Calculated properties

compound; case; functional; remark; binding energy (positive if bound) relative to interstitial F 0.2 Å into the monolayer MoS2 (Fermi level at the VBM of monolayer MoS2) [eV]; binding energy (positive if bound) relative to interstitial F 0.2 Å into the monolayer MoS2 (Fermi level at mid-gap of monolayer MoS2) [eV]
near-interface V_S–F complex for h-BN on single-layer MoS2; at a depth of 1.5 Å in single-layer MoS2 from interface 1; r2SCAN+rVV10; "one site in one model; the defect moves or rebonds away from this site; includes a wider rearrangement of the stack; not checked against measurements"; 3.71; 2.9